Computed values

Experiment gives CdS (hexagonal, P63mc) a bulk modulus of 59 GPa (293 K, polycrystal average from single-crystal data).
Q: What does DFT-PBEsol give for zincblende CdS?
A: The bulk modulus is 62 GPa.

Task: estimate the DFT-r2SCAN result for V₄SiS₈ in F4̄3m (remark: doubtful).
Answer: volume 17.1 Å³ per atom

Task: estimate the DFT-r2SCAN result for InCaCl₃ in Cmcm.
Answer: volume 28.6 Å³ per atom

Q: What does DFT (LDA) give for CdLaAsO in P4/nmm (remark: without LO-TO splitting)?
A: The highest zone-center phonon is 410 cm⁻¹.

Task: estimate the PET-OMat-S (machine-learned potential) result for Ga₂Fe₂YC in P4/mmm.
Answer: elastic constant C44 100.7 GPa, Poisson's ratio (Hill average) 0.216, longitudinal speed of sound in a polycrystal 6.381 km/s, transverse speed of sound in a polycrystal 3.840 km/s and elastic Debye temperature 528.6 K

Task: estimate the DFT-r2SCAN result for LaPtZn in P63/mmc (remark: doubtful).
Answer: density of states within about 0.2 eV of the Fermi level 0.612 states/eV per atom

Task: estimate the r2SCAN+D4 result for ordered In₀.₆Ga₀.₂Al₀.₂N in R3m.
Answer: electron effective mass 0.08 electron masses

Q: What does DFT-PBEsol give for ordered In₀.₂₅Ga₀.₂₅Al₀.₅P in Amm2?
A: The formation energy is -0.42 eV per atom.

Q: What does rev-vdW-DF2 give for WNbTaC₃ in Fmm2?
A: The theoretical band gap is 0.00 eV.

Q: What does rev-vdW-DF2 give for PtTe in R3̄m ([11̄00] axis strained uniaxially by +2.4%)?
A: The lowest optical phonon at the zone centre (negative if imaginary) is 85.31 cm⁻¹.

Q: What does r2SCAN+SOC give for Ta3Sb2 in R-3m (on the lattice of Sc3Sb2)?
A: The theoretical band gap is 0.00 eV.

Q: What does DFT-r2SCAN give for FeCeGe₃ in I4mm (external pressure of 5 GPa)?
A: The change in volume is -4.117 %.